DFT results

Calculations on SnGa$_2$In$_5$ (P$\bar{1}$) with DFT-r2SCAN yield an elastic tensor component C$_{45}$ of 6.7 GPa, an elastic tensor component C$_{46}$ of -1.0 GPa and an elastic tensor component C$_{56}$ of -8.0 GPa.

Calculations on Fe$_2$SrCsBr$_8$ (P$\bar{1}$) with DFT-HSE06 yield a calculated energy band gap of 1.22 eV.

Calculations on K5Te3 (I4/m) with DFT-HSE06 yield a calculated energy band gap of 0.89 eV.

Calculations on ScBeTlS$_3$ (Cmcm) with DFT-HSE06 yield a calculated energy band gap of 2.66 eV.

With DFT-r2SCAN, we obtain for SrAlRuO6 (P312) a band gap pressure coefficient of 5.3 meV/GPa, a calculated band gap volume deformation potential of -0.49 eV, a calculated dE_g^dir/d ln V of -0.50 eV, a logarithmic derivative of the magnetic moment with respect to volume of 0.19 and a bulk modulus B of 91.9 GPa.

Calculations on Sr6Y2Ga4O15 (C2) with DFT-r2SCAN yield a mean Bader effective charge Q$_B$ of Sr of 1.61 e, a mean Bader effective charge Q$_B$ of Y of 2.20 e, a mean Bader effective charge Q$_B$ of Ga of 1.86 e and a mean Bader effective charge Q$_B$ of O of -1.44 e.

With DFT-r2SCAN, we obtain for GaIr$_3$La$_6$ (P2$_1$/m) a mean Bader effective charge Q$_B$ of La of 1.27 e, a mean Bader effective charge Q$_B$ of Ir of -2.01 e and a mean Bader effective charge Q$_B$ of Ga of -1.58 e.

With DFT-r2SCAN, we obtain for CuCm2O4 (I4/mmm) a formation energy of -2.73 eV per atom.

With DFT-r2SCAN, we obtain for PtGdGe$_2$ (Immm) a 5d orbital population per Gd atom (occupied states) of 2.2, a Gd 5d-band center vs. E$_F$ (occupied states) of -3.08 eV, a 4f orbital population per Gd atom (occupied states) of 7.1, a Gd 4f-band center vs. E$_F$ (occupied states) of -5.63 eV, a 5d orbital population per Pt atom (occupied states) of 8.9 and a Pt 5d-band center vs. E$_F$ (occupied states) of -4.33 eV.

Calculations on Tl3LaTb2Te6 (C2/m) with DFT-HSE06 (remark: 4f levels left out) yield a calculated smallest direct band-gap energy E$_g$,dir of 1.81 eV, a calculated SOC-corrected band gap of 0.97 eV and a calculated minimum direct band gap with spin-orbit coupling of 1.62 eV.

Calculations on IrSr$_2$N (P4/mmm) with r²SCAN+rVV10 yield a PDOS(E$_F$) of strontium 4d orbitals per eV per atom of Sr of 0.59, a PDOS(E$_F$) of iridium 5d orbitals per eV per atom of Ir of 0.37 and a PDOS(E$_F$) of nitrogen 2p orbitals per eV per atom of N of 0.19.

With DFT-r2SCAN, we obtain for Ag$_5$F (Cm) a PDOS(E$_F$) of silver 4d orbitals per eV per atom of Ag of 0.038 and a PDOS(E$_F$) of fluorine 2p orbitals per eV per atom of F of 0.091.